DFT results

ordered Ta1.5Nb0.5Mn, thin (110)-oriented layer, parent-cubic {110} orientation, thickness of about 9 Å, with replacement of the outermost manganese by cobalt / DFT-PBEsol / mean nearest-neighbor separation: 2.565 angstrom / geometric thickness (center to center of the outermost atoms): 6.917 angstrom / distance from a substituted site to the nearest host atom in the film: 2.472 angstrom
BiCu2La3O8 (P4mm, #99), Li_Cu (site 1 of 2), substituted fraction x = 1/4 / r2SCAN+rVV10 / net spin magnetic moment per cell: 0.000 Bohr magnetons / max. atomic spin moment ms: 0.000 Bohr magnetons
Mo3WTaN5 (P3m1, #156), Mn_W, substituted fraction x = 1/4 / MACE-MPA-0 (machine-learned potential) / substitution energy: -0.2 eV
Ru2Pt2NiAl5 (P4/mmm), neutral Al-on-Pt antisite, 40-atom cell, from the pure elements / DFT-PBEsol / E_f: 1.9 eV
Rb2SiH5F(100) surface (I4mm, #107), 11.4 Å thin film / revTPSS / E_vac − E_CBM: 1.3 eV
CoFeCuGe2 (Pmma, #51) / LDA (VWN) / D(E) averaged from about 0.4 eV below to about 0.4 eV above EF: 0.669 states/eV per atom
Rb3O4F(100) surface (I4/mmm, #139), 4.0 Å thin film / DFT-r2SCAN / surface formation energy: 0.3 J/m²
Cu2AgNi (I4/mmm, #139), V_Cu (q = 0), 32-atom supercell, referenced to the pure elements / r2SCAN+rVV10 / E_f: 1.2 eV
MoW2Nb3 (P4mm, #99), Mo_Nb (q = 0) (next to 4 Mo and 4 W), simulation box of 24 atoms / DFT-PBEsol / D(E) averaged from about 0.4 eV below to about 0.4 eV above EF: 0.613 states/eV per atom
MgB2F8 (C2/m, #12), nanosheet, 1L nanosheet / HSE06+D3 / theoretical lowest direct band-gap energy E_dir: 10.62 eV
MnCo4Ge6 (I-42m) / PBEsol+SOC / D(E) averaged from about 0.4 eV below to about 0.4 eV above EF: 0.427 states/eV per atom / max. atomic spin moment ms: 3.824 Bohr magnetons / maximum magnitude of the site-projected orbital moment: 0.009 Bohr magnetons
CoRu5W2 (Amm2, #38), Ta_W (site 1 of 2), substituted fraction x = 1/8 / DFT-HSE06 (remark: doubtful: it includes the strain energy of another functional's geometry) / substitution energy: -0.6 eV